Computed values

vdW-DF run on Al₃Ge₂NiY₃ (No. 189) (remark: doubtful: it includes the strain energy of another functional's geometry) finished: formation energy = -0.74 eV/atom
r2SCAN+D3(BJ) run on As₂BaGe (No. 122) (remark: doubtful: it includes the strain energy of another functional's geometry) finished: formation energy = -0.71 eV/atom
PET-OMat-S (machine-learned potential) run on ordered Ta₀.₅Nb₀.₅Pt₂Al₅ (No. 65) finished: formation energy = -0.61 eV/atom
GGA-PBEsol run on AuGaMg₂Sr (No. 107) finished: formation energy = -0.47 eV/atom
r2SCAN+SOC run on Ge₂PtZr₂ (No. 12) (remark: doubtful: it includes the strain energy of another functional's geometry) finished: formation energy = -0.94 eV/atom
GGA-PBEsol run on Cu₂SSnTe₂ (No. 9) finished: formation energy = -0.18 eV/atom
optB88-vdW run on ordered Sn₁.₅Si₂.₅GeC₃ (No. 160) (remark: doubtful: it includes the strain energy of another functional's geometry) finished: formation energy = 0.38 eV/atom
r²SCAN run on AuPt₂Zn (No. 15) finished: formation energy = -0.23 eV/atom
optB88-vdW run on CoCu₂O₅Si (No. 12) (remark: doubtful: it includes the strain energy of another functional's geometry) finished: formation energy = -1.41 eV/atom
PET-OMAD-S (machine-learned potential) run on Ga5AlN3As3 (P31m) finished: formation energy = -0.20 eV/atom
TPSS run on MnTa₂W (No. 51) (remark: doubtful: it includes the strain energy of another functional's geometry) finished: formation energy = -0.14 eV/atom
GGA-PBEsol run on ordered Zr₀.₈Ti₀.₂C (No. 139) finished: formation energy = -0.88 eV/atom
MS-PBEl run on Co₃GaTi₂ (No. 164) (remark: doubtful: it includes the strain energy of another functional's geometry) finished: formation energy = -0.59 eV/atom
vdW-DF3-opt2 run on HfIrSb (P-42m) finished: formation energy = -0.62 eV/atom
r²SCAN run on ordered Cd₀.₅Hg₀.₅O (No. 166) finished: formation energy = -0.84 eV/atom
PET-OMAD-S (machine-learned potential) run on Mg₂Rh₃Si (No. 65) finished: formation energy = -0.73 eV/atom